Calculated properties

niobium monoxide, (110)-oriented film, ~10 Å thick, outermost Nb replaced by W by vdW-DF2 => density of states within about 0.2 eV of the Fermi energy 0.649 states/eV per atom
PtAgCu5Al in R3m, (11-20) surface, 8.3 Å film by PBEsol => density of states within about 0.2 eV of the Fermi energy 0.414 states/eV per atom
WIr2Ga in P4/mmm, (110) surface, 10.0 Å film by MS-PBEl (remark: doubtful) => density of states within about 0.2 eV of the Fermi energy 0.617 states/eV per atom
orthorhombic MoTa$_{2}$Ti in Immm by LDA (VWN) => density of states within about 0.2 eV of the Fermi energy 1.149 states/eV per atom, average Fermi velocity 3.940 10⁵ m/s
trigonal In$_{4}$Ag$_{2}$Au$_{3}$ in P3m1, (11$\bar{2}$0) face, 6.7 Å thick layer by PBEsol (remark: doubtful) => density of states within about 0.2 eV of the Fermi energy 0.468 states/eV per atom
hexagonal AuIr$_{2}$La$_{3}$Mg$_{3}$ in P$\bar{6}$2m, (10$\bar{1}$0) face, 6.5 Å thick layer by PBEsol => density of states within about 0.2 eV of the Fermi energy 0.659 states/eV per atom
monoclinic NiPS in P2$_{1}$/c, (010) face, 8.2 Å thick layer by HSE06 => density of states within about 0.2 eV of the Fermi energy 0.182 states/eV per atom
trigonal Cr$_{4}$Mo$_{3}$V$_{2}$ in P$\bar{3}$m1, (10$\bar{1}$0) face, 14.5 Å thick layer by HSEsol => density of states within about 0.2 eV of the Fermi energy 0.437 states/eV per atom
tetragonal Cu$_{2}$La$_{2}$Mg in P4/mbm, (101) face, 3.5 Å thick layer by PBEsol => density of states within about 0.2 eV of the Fermi energy 1.415 states/eV per atom
Au$_{2}$Zr, (100)-oriented film, film thickness ~7 Å by LDA => density of states within about 0.2 eV of the Fermi energy 0.865 states/eV per atom
BaCa2Mg in P4/mmm, (110) surface, 8.3 Å film by PBEsol => density of states within about 0.2 eV of the Fermi energy 1.268 states/eV per atom
monoclinic Sn$_{2}$Pd$_{2}$La in C2/m, (010) face, 3.4 Å thick layer by PBEsol => density of states within about 0.2 eV of the Fermi energy 1.006 states/eV per atom
tetragonal Bi$_{4}$Ni in P4/nbm, (101) face, 9.0 Å thick layer by r²SCAN (remark: doubtful) => density of states within about 0.2 eV of the Fermi energy 0.459 states/eV per atom
tetragonal RhIrTi$_{4}$ in P4/mmm, (101) face, 5.8 Å thick layer by r2SCAN+SOC => density of states within about 0.2 eV of the Fermi energy 0.978 states/eV per atom
tetragonal AgZrHfMg in P4mm, (110) face, 11.1 Å thick layer by LDA => density of states within about 0.2 eV of the Fermi energy 0.993 states/eV per atom
tetragonal AgHf in P4/nmm, (001) face, 13.1 Å thick layer by rev-vdW-DF2 => density of states within about 0.2 eV of the Fermi energy 0.959 states/eV per atom
monoclinic Pd$_{2}$Pt$_{3}$Fe$_{4}$ in C2/m, (001) face, 15.3 Å thick layer by vdW-DF-C09 => density of states within about 0.2 eV of the Fermi energy 0.882 states/eV per atom, spin polarization near E$_{F}$ -64.14 %, highest spin moment of any atom 3.215 Bohr magnetons
CrFe2Pd8 in C2/m, (100) surface, 13.2 Å film by HISS (remark: not the ground state; doubtful: the run may have ended in a false, metastable or unconverged electronic or spin state) => density of states within about 0.2 eV of the Fermi energy 0.235 states/eV per atom, spin polarization near E$_{F}$ -23.33 %, highest spin moment of any atom 3.656 Bohr magnetons
LaRu2Sb2 in I4/mmm by r²SCAN => density of states within about 0.2 eV of the Fermi energy 0.440 states/eV per atom
tetragonal AuY$_{5}$Te$_{4}$ in I4/m, (001) face, 6.1 Å thick layer by r²SCAN (remark: doubtful) => density of states within about 0.2 eV of the Fermi energy 0.617 states/eV per atom
Pt5Au in P4/mmm, (110) surface, 5.9 Å film by PBEsol (remark: doubtful) => density of states within about 0.2 eV of the Fermi energy 1.601 states/eV per atom
rhombohedral PtY$_{2}$Te in R3m, (11$\bar{2}$0) face, 6.2 Å thick layer by r2SCAN+SOC => density of states within about 0.2 eV of the Fermi energy 0.397 states/eV per atom
tetragonal ZrY$_{2}$Sb$_{3}$ in I4/mmm, (110) face, 12.0 Å thick layer by LDA => density of states within about 0.2 eV of the Fermi energy 0.344 states/eV per atom
hexagonal Mn$_{3}$LaGe$_{2}$ in P6$_{3}$/mmc, (10$\bar{1}$0) face, 3.5 Å thick layer by r²SCAN => density of states within about 0.2 eV of the Fermi energy 0.698 states/eV per atom, spin polarization near E$_{F}$ 0.25 %, highest spin moment of any atom 4.291 Bohr magnetons
tetragonal ZnPd$_{2}$LaMg in I$\bar{4}$m2, (100) face, 4.0 Å thick layer by SOGGA (remark: doubtful) => density of states within about 0.2 eV of the Fermi energy 0.527 states/eV per atom
tetragonal RhIrBaB$_{2}$ in I$\bar{4}$m2, (100) face, 5.8 Å thick layer by HSE06 => density of states within about 0.2 eV of the Fermi energy 0.332 states/eV per atom
cubic YPo in Fm$\bar{3}$m, (001) face, 6.2 Å thick layer by LDA => density of states within about 0.2 eV of the Fermi energy 0.714 states/eV per atom
hexagonal ordered Hf$_{0.5}$Ti$_{0.5}$N in P6$_{3}$/mmc, (11$\bar{2}$0) face, 7.7 Å thick layer by r2SCAN+SOC => density of states within about 0.2 eV of the Fermi energy 0.371 states/eV per atom
tetragonal Al$_{2}$CuNiLa in P4/nmm, (100) face, 4.2 Å thick layer by HSE06 (remark: doubtful) => density of states within about 0.2 eV of the Fermi energy 0.661 states/eV per atom
tetragonal PtRuHfSi$_{2}$ in I$\bar{4}$m2, (100) face, 7.9 Å thick layer by WC => density of states within about 0.2 eV of the Fermi energy 0.621 states/eV per atom
hexagonal Rh$_{2}$Mg in P6$_{3}$/mmc, (10$\bar{1}$0) face, 8.8 Å thick layer by rev-vdW-DF2 => density of states within about 0.2 eV of the Fermi energy 0.907 states/eV per atom
tetragonal Pd$_{3}$Pt in I4/mmm by r2SCAN+SOC => density of states within about 0.2 eV of the Fermi energy 1.751 states/eV per atom, average Fermi velocity 2.459 10⁵ m/s